Computed values

amorphous Ga-Zn mixed oxide with a molar Ga-to-Zn ratio of 5:1, Ga atom (with a share of the trapped electrons; neighbours O at 1.90, 1.90 and 1.96 Å; H at 1.86 Å; nearest metal Ga at 2.43 Å; 1.58 Å from the defect) at an O vacancy holding one H (charge -1; as H on metal; the missing O was bonded to 3 Ga; nearest metals Ga at 1.6 Å, Ga at 1.8 Å, Ga at 2.1 Å, Ga at 3.4 Å and Ga at 3.4 Å) / LAK ΔSCF on r2SCAN geometries (remark: not checked against measurements; a learned potential made the glass; metals trap two of the electrons, and in HSE06 such forms are almost never as stable as charge +1; without the cell's charged background, about 0.2 eV higher per unit of positive charge) / core-level Ga 2p binding-energy shift (relative to its element's mean in the defect-free film): -0.34 eV
InGaZnO₄ quenched into the amorphous state at 3 K ps⁻¹, Ga atom (neighbours O at 1.81, 1.83 and 1.92 Å; H at 1.65 Å; nearest metal Zn at 3.06 Å; 1.65 Å from the defect) at an O vacancy holding two H (charge +2; as one H on metal and a hydroxyl; the missing O was bonded to 1 In, 1 Ga and 2 Zn; nearest metals Ga at 1.9 Å, Zn at 2.1 Å, Zn at 2.5 Å, In at 2.6 Å and Ga at 3.5 Å) / HSE06 ΔSCF on r2SCAN geometries (remark: not checked against measurements; a learned potential made the glass; includes a lasting rearrangement of the glass; without the cell's charged background, about 0.2 eV higher per unit of positive charge) / core-level Ga 2p binding-energy shift (relative to its element's mean in the defect-free film): -0.04 eV
Ga₂O₃ in the amorphous phase, Ga atom (with a share of the trapped electrons; neighbours O at 1.95, 1.97, 1.98 and 2.21 Å; nearest metal Ga at 2.51 Å; 3.36 Å from the defect) at interstitial H (charge -1; as a hydroxyl; nearest metals Ga at 2.4 Å, Ga at 2.6 Å, Ga at 2.7 Å, Ga at 2.8 Å and Ga at 2.9 Å) / HSE06 ΔSCF on r2SCAN geometries (remark: not checked against measurements; a learned potential made the glass; metals trap two of the electrons, and in HSE06 such forms are almost never as stable as charge +1; includes a lasting rearrangement of the glass; without the cell's charged background, about 0.2 eV higher per unit of positive charge) / core-level Ga 2p binding-energy shift (relative to its element's mean in the defect-free film): -0.39 eV
amorphous Ga-Zn mixed oxide with a molar Ga-to-Zn ratio of 2:1, Ga atom (with a share of the trapped electrons; neighbours O at 1.91, 2.02 and 2.04 Å; nearest metal Zn at 2.63 Å; 1.41 Å from the defect) at an O vacancy holding one H (charge -1; as H on metal; the missing O was bonded to 2 Ga and 1 Zn; nearest metals Ga at 1.4 Å, Zn at 1.5 Å, Ga at 2.1 Å, Zn at 3.1 Å and Ga at 3.3 Å) / r2SCAN ΔSCF (remark: not checked against measurements; a learned potential made the glass; metals trap two of the electrons, and in HSE06 such forms are almost never as stable as charge +1; without the cell's charged background, about 0.2 eV higher per unit of positive charge) / core-level Ga 2p binding-energy shift (relative to its element's mean in the defect-free film): -0.87 eV